LAK on r2SCAN geometries run on amorphous In-Zn-O with In:Zn = 1:2, Zn atom (bonded to 4 O; 3.04 Å from the defect) at an O vacancy holding two H (charge 0; as two H on metals; the missing O was bonded to 2 In and 2 Zn; nearest metals Zn at 1.9 Å, In at 2.4 Å, Zn at 2.6 Å, In at 2.8 Å and Zn at 3.0 Å) (remark: such values missed their lab check; a learned potential made the glass) finished: ⁶⁷Zn C_Q = -19.2 MHz
r2SCAN with semicore states run on a-In–Ga–Zn–O with cation ratio In:Ga:Zn = 1:1:4, O atom (bonded to 1 In, 1 Ga and 2 Zn at 1.87 to 2.14 Å) (the lower in coupling of 2 such), quenched sample no. 5, free of defects (remark: such values missed their lab check; a learned potential made the glass) finished: ¹⁷O quadrupole coupling constant (C_Q) = -2.55 MHz
rev-vdW-DF2 run on gaseous CuC8H17N2 in the saturated vapor over solid Cu2(iPr-amd)2, C2/c phase, molecular solid, 4 formula units in each primitive cell (remark: this method missed its lab check on differences between like compounds; melting and decomposition are ignored; this method overstates metal-organics' vapor pressures, on average over tenfold; a very soft mode may overstate the entropy and pressure; this functional's sublimation energies depend on the pseudopotentials) finished: mole fraction in the saturated vapor at a total pressure of 1 Torr = 2.3e-16
DD-r2SCAN run on monoclinic HfO2 (space group P21/c), Y incorporated on the Hf sublattice paired with H at an interstitial site (Y_Hf–H_i), total spin moment of 0 μB in the 0 charge state and 1 μB in the -1 charge state (remark: one charge is never the lowest (negative U)) finished: charge-state transition level (0/-1) referenced to the VBM = 6.11 eV, charge-state transition level (0/-1) under the CBM = 0.47 eV
HSE06-D3(BJ) on r2SCAN+rVV10 geometries run on sliding vdW heterobilayer (top layer MgCl2, bottom layer ZrS2, 0° twist, initial stacking AbC AbC, final stacking AbC BcA), stacking listed bottom to top, anions in uppercase, layers strained to a common in-plane lattice constant (remark: not checked against measurements) finished: change in the electrostatic potential discontinuity, top-side minus bottom-side vacuum = -28.9 mV, half the magnitude of the change in 2D out-of-plane polarization on switching = 0.128 pC/m
r2SCAN ΔSCF on r2SCAN+rVV10 geometries run on clean TiN(100) slab, surface Ti atom (bonded to H and 5 N; 0.1 Å above the adsorbate-free surface's top heavy atom) beside the adsorbed product of the step N2H4 → NHNH2* + H* (N2H4 dissociates at a bond to H), adsorbed at a surface density of 0.86 × 10¹⁴ per cm² (remark: its lab check passed, but had no case like this; the program warned about the relaxation's electronic state; its calibration, in a metal, may not carry over; the product may have lower forms) finished: Ti 2p3/2 BE (vs. EF, one-point calibration to experiment) = 455.02 eV
r²SCAN run on a-In–Ga–Zn–O with cation ratio In:Ga:Zn = 1:3:2, O atom (bonded to 1 In, 1 Ga and 1 Zn; 3.47 Å from the defect) at an O vacancy with one H 2.5 Å away (charge -1; as H on metal; the missing O was bonded to 2 In, 1 Ga and 1 Zn; the metals nearest to the vacant site are In at 1.8 Å, In at 1.9 Å, Ga at 2.3 Å, Zn at 2.5 Å and Zn at 3.7 Å) (remark: such values missed their lab check; a learned potential made the glass; metals trap two of the electrons, and in HSE06 such forms are almost never as stable as charge +1) finished: ¹⁷O quadrupole coupling constant (C_Q) = 4.91 MHz, quadrupolar asymmetry = 0.61
HSE06 on r2SCAN geometries run on a-In–Ga–Zn–O with cation ratio In:Ga:Zn = 2:1:3, O atom (bonded to 1 In, 1 Ga and 2 Zn; 2.86 Å from the defect) at an O vacancy holding one H (charge -1; as H on metal; the missing O was bonded to 2 In, 1 Ga and 1 Zn; nearest metals In at 2.0 Å, In at 2.2 Å, Zn at 2.5 Å, Ga at 3.0 Å and Zn at 3.1 Å) (remark: such values missed their lab check; a learned potential made the glass; metals trap two of the electrons, and in HSE06 such forms are almost never as stable as charge +1) finished: ¹⁷O quadrupole coupling constant (C_Q) = 3.52 MHz
binary-encounter-Bethe (BEB) theory on G0W0 levels//ωB97X-D3(BJ) run on gaseous SiHBr2, name: dibromosilyl radical (remark: this method missed its lab check) finished: peak value of the total electron ionisation cross-section Q_ion = 12.3 Å²
r²SCAN run on Sn at the Σ5 (001) twist GB in fcc Ir, most favorable segregation site, 1 solute per 0.74 nm² finished: nearest Ir neighbour distance from the Sn solute = 2.80 Å, Bader charge of solute Sn = 1.11 e, Voronoi polyhedral volume of the Sn solute atom = 16.6 Å³
transition-state theory on r2SCAN+rVV10 run on GeS2 glass, reaction S-S + H2O → S-OH + H-S of one molecule with one S-S bond, at one typical 2.06 Å bond, attacked S bonded to 1 S and 1 Ge, leaving S bonded to 1 S and 1 Ge at 102° to the bond (remark: not checked against measurements; a learned potential made the glass; the highest of 2 saddles; no tunnelling or back reaction) finished: log10 of the pre-exponential factor in s⁻¹ at 900 °C, including the zero-point contribution = 12.5
ωB97X-D3(BJ) run on the gas-phase oxidative addition RhCl(CO)2 + PH3 → RhH(PH2)Cl(CO)2 finished: q_Hirshfeld(Rh) in the first reactant = 0.27 e, internuclear distance of the reacting P–H bond in the second reactant = 1.42 Å, Mayer bond order of the reacting P-H bond in the second reactant = 0.98, Hirshfeld atomic charge q(P) in the second reactant = 0.02 e
BEEF-vdW on rev-vdW-DF2 geometries run on clean Au(111), ordered monolayer of the sulfonic acid C8H18O3S (R-SO3H → RSO3* + ½ H2, R = octyl), grafting density 4.58 molecules/nm², 1 per simulation cell (remark: not checked against measurements; without the herringbone reconstruction) finished: per-molecule reaction energy ΔEr (from the uncoated surface and gaseous reactant, ΔEr < 0 favorable) = -0.28 eV, bare-surface work function Φ0 = 5.34 eV
HSE06 on r2SCAN geometries run on amorphous InGaZnO4 of low density (5.53 g/cm³), O atom (bonded to 2 Ga; to 2 Ga and 1 Zn without the defect; 3.51 Å from the defect) at an O vacancy (charge +2; the missing O was bonded to 1 In, 1 Ga and 2 Zn; nearest metals Zn at 1.5 Å, Ga at 2.3 Å, In at 2.4 Å, Ga at 3.2 Å and Zn at 3.3 Å) (remark: such values missed their lab check; a learned potential made the glass) finished: ¹⁷O quadrupole coupling constant (C_Q) = 4.86 MHz
ωB97M-V//r2SCAN+rVV10 run on fluorinated (-111)-oriented slab of monoclinic ZrO2 with 18.0 × 10¹⁴ fluorine atoms per cm², reaction Zr* + 4 F* + H(Me2amd)(g) → Zr vacancy + ZrF3(Me2amd)(g) + HF(g) (Me2amd = N,N'-dimethylacetamidinate) at a top Zr atom (originally bonded to 6 F; already out on the surface, 6.4 Å from its lattice site), rebuilt surface structure, A_cell = 1.33 nm² (remark: r2SCAN+rVV10 missed its lab check on which materials etch; the surface has many rebuilt forms, and lower ones may exist; the surface is metastable, as it has a lower form) finished: overall reaction energy, normalized per atom removed = 2.80 eV
PBEsol run on Ni substitution for Al at the (112)[1-10] symmetric tilt GB in CuAl2 (θ phase), 0.83 nm² per solute atom (remark: not checked against measurements; the fracture surfaces are metastable) finished: change in ideal work of separation per segregant atom, Rice-Wang thermodynamic model, segregant remaining at its as-fractured site (negative if embrittling) = 0.38 eV
B3LYP-D4/C-PCM run on INT2 of the aqueous H2O2 oxidation of the Al-As bond in the Al(OH)2(H2O)-AsH2 cluster model of AlAs, 3 further explicit waters, etchant at 1 mol/L, multistep oxidation; at this point: with the bond whole and a new group other than water on the metal finished: distance between the central Al and the leaving As = 2.447 Å
HSE06 run on a Ga vacancy near the interface of HfO2 on GaN(0001), 6.1 Å into the GaN from interface 1, the Ga face, (0001), of GaN against HfO2, at a site bonded to 4 N (remark: one site in one model; not converged with the cell's size; an unsure charge correction; this method missed its lab check) finished: (-2/-3) charge transition level above the VBM of amorphous HfO2 = 2.77 eV, E_CBM(a-HfO2) − ε(-2/-3) = 2.79 eV
HSE06 on r2SCAN geometries run on amorphous Ga-Zn-O with Ga:Zn = 1:1, Ga atom (bonded to 4 O; 3.09 Å from the defect) at an O vacancy (charge +2; the missing O was bonded to 2 Ga and 1 Zn; nearest metals Zn at 2.1 Å, Ga at 2.1 Å, Ga at 2.5 Å, Ga at 3.1 Å and Ga at 3.7 Å) (remark: such values missed their lab check; a learned potential made the glass; includes a lasting rearrangement of the glass; the sign means little, as η is near 1) finished: ⁷¹Ga quadrupolar coupling constant C_Q = 16.9 MHz
HSE06 run on single O vacancy near where Al2O3 meets the Ga-terminated (001) face of GaAs, 1.3 Å into the amorphous Al2O3 from interface 2, the lower cation-terminated (001) face of GaAs against Al2O3, at a site bonded to 2 Al + 1 Ga (remark: one site in one model) finished: net spin magnetic moment in charge state 0 = 0.00 μB, smallest Al-Ga spacing across the vacancy for defect charge 0 = 3.04 Å
RPBE ΔSCF on r2SCAN+rVV10 geometries run on clean Ta(110), N atom (in C2H6N; bonded to 2 C, and to 2 Ta of the surface) of the adsorbed product of the step Ti(NMe2)4 → Ti(NMe2)3* + NMe2*, adsorbed at a surface density of 0.81 × 10¹⁴ per cm² (remark: not checked against measurements; the product may have lower forms) finished: N 1s binding energy shift with respect to N bound to 2 C and one Ti in gas-phase TDMAT (work function of the adsorbate-free surface added) = 0.49 eV
r²SCAN run on a-In–Ga–Zn–O with cation ratio In:Ga:Zn = 1:2:1, O atom (bonded to 1 In and 2 Ga; 2.57 Å from the defect) at an O vacancy (charge +2; the missing O was bonded to 2 Ga and 1 Zn; nearest metals Zn at 2.1 Å, Ga at 2.3 Å, Ga at 2.9 Å, Ga at 3.0 Å and Zn at 3.7 Å) (remark: such values missed their lab check; a learned potential made the glass) finished: ¹⁷O quadrupole coupling constant (C_Q) = 5.13 MHz, quadrupolar asymmetry = 0.29
PBEsol ΔSCF on r2SCAN geometries run on cubic BAs (space group F-43m), As antisite on the B site paired with Si incorporated on the B sublattice (AsB–SiB), charge -1, atom: As with 3 B at 2.04 to 2.06 Å and 1 As at 2.72 Å, bonded to the defect's own As (remark: such values missed their lab check; one k-point can split like atoms by about 0.3 eV) finished: ΔBE(As 3d) vs. defect-free bulk = -1.32 eV
r2SCAN+rVV10 run on rutile-phase TiO2 containing 2 Al in place of Ti and 1 vacant O site per 8 formula units, fully strained (110) epilayer on IrO2, lowest-energy configuration sampled, SG Cm, axes as in ideal rutile, a ≤ b (remark: not checked against measurements; the film keeps a shear from its dopants' order) finished: a-axis length = 4.449 Å, length of lattice vector b = 4.449 Å, c-axis length = 3.161 Å